Q: What does r²SCAN give for Co₂Ru₄Ge₂Si (space group Amm2)?
A: The mean distance from Co to its 12 nearest neighbours is 2.691 Å.

Q: What does r²SCAN give for Nb₃Co₂RuSi₃ (space group Amm2)?
A: The mean distance from Co to its 12 nearest neighbours is 2.673 Å.

Q: What does GGA-PBEsol give for RuCo₆Rh₂ (space group Immm)?
A: The mean distance from Co to its 12 nearest neighbours is 2.506 Å.

Task: estimate the r²SCAN result for Zr2VCo2Cu (space group C2/m).
Answer: mean distance from Co to its 12 nearest neighbours 2.701 Å and mean distance from Cu to its 12 nearest neighbours 2.710 Å

Q: What does GGA-PBEsol give for Co5Cu2 (space group C2/m)?
A: The mean distance from Co to its 12 nearest neighbours is 2.463 Å.

Q: What does GGA-PBEsol give for CoNi3Pt4 (space group P1)?
A: The mean distance from Co to its 12 nearest neighbours is 2.622 Å.

Q: What does GGA-PBEsol give for Fe₂PdCo₆ (space group C2/m)?
A: The mean distance from Co to its 12 nearest neighbours is 2.499 Å.

Q: What does GGA-PBEsol give for Mo₂Co₃Rh₃ (space group Pm)?
A: The mean distance from Co to its 12 nearest neighbours is 2.600 Å and the mean distance from Rh to its 12 nearest neighbours is 2.616 Å.

Q: What does r²SCAN give for FeCoPd₄Ni₅ (space group Cm)?
A: The mean distance from Co to its 12 nearest neighbours is 2.554 Å and the mean distance from Fe to its 12 nearest neighbours is 2.557 Å.

Task: estimate the GGA-PBEsol result for Co3NiPt4 (space group P1).
Answer: mean distance from Co to its 12 nearest neighbours 2.624 Å

Q: What does r²SCAN give for Co₂Pd₄Ni₅ (space group C2/m)?
A: The mean distance from Co to its 12 nearest neighbours is 2.548 Å.

Task: estimate the r²SCAN result for Mn2Co2Ni5 (space group C2/m).
Answer: mean distance from Co to its 12 nearest neighbours 2.539 Å

Task: estimate the GGA-PBEsol result for Co₃Ni₂Ag₃ (space group Cmmm).
Answer: mean distance from Co to its 12 nearest neighbours 2.615 Å